beta-Ga2O3 (C2/m, monoclinic), Li_{Ga}-Al_{Ga} pair, charge -1, spin 1/2, on the Ga site with 4 O at a mean 1.84 Å and the Ga site with 6 O at a mean 2.00 Å, about C1 symmetry, nucleus: Ga with 6 O at 1.93 to 2.09 Å, 2.01 Å from the atom with the most spin by HSE06 (remark: the isotropic part lacks core polarization) -> A_iso(⁶⁹Ga) -67.3 MHz, ⁶⁹Ga anisotropic hyperfine parameter b (A∥ = a + 2b) -0.91 MHz
β-Si3N4, C_{N}-B_{Si} pair, on N bonded to 3 Si at 1.73 Å on average, magnetization 0 μB per cell at charge 0 and 1 μB per cell at charge -1 by HISS (remark: such values missed their lab check) -> vertical photoluminescence energy for electron capture at charge 0 0.78 eV, E_opt (vertical), electron photoionization to the conduction band from charge -1 5.57 eV, vertical emission energy for recombination of a valence band hole with the defect in charge state -1 1.06 eV, vertical photoionization energy for hole emission from charge state 0 5.85 eV
Zn at the coincidence interface of Ir(111) with N-terminated TiN(111), one solute atom per 1.02 nm², matched at 16:13 surface cells, rotated by 13.9°, TiN strained by 0.8% and 0.8% by PBEsol (remark: the same calculation in r2SCAN missed its lab check; an idealized interface, with no sites tried inside the TiN) -> Rice-Wang change in work of separation per solute atom, solute on the Ir fracture surface (negative if embrittling) -1.33 eV
GaSb (F-43m) with Si on 3.12% of the Sb sites (5.5×10²⁰ cm⁻³), periodic array of neutral dopants, at the undoped r2SCAN+rVV10 lattice, no spin-orbit coupling by r2SCAN (remark: not checked against measurements) -> Fermi level depth below the valence band maximum (undoped host, rigid-band approximation, same hole concentration) 0.254 eV, N(EF) of the undoped host with rigid bands at the same hole concentration 3.4e+21 per eV per cm³